Calculated properties

1. wurtzite AlN in P63mc, No. 186, defect pair of a Be-on-Al substitution and a Hf-on-Al substitution, charge -1, spin 1/2, about C1 symmetry, nucleus: Al with 4 N at 1.88 to 1.92 Å, 3.0 Å from the atom with the most spin: r2SCAN on HSE06 geometries e²qQ/h of ²⁷Al -1.87 MHz, spin density integrated over the atom's Voronoi cell 0.102 electrons
2. sapphire (Al2O3), Ni in an interstitial position, charge +1, spin 1/2, about Ci symmetry, nucleus: Al with 6 O at 1.84 to 1.99 Å, 3.68 Å from the atom with the most spin, mean of 2 alike: r2SCAN on HSE06 geometries (remark: the sign means little, as η is near 1) e²qQ/h of ²⁷Al 2.08 MHz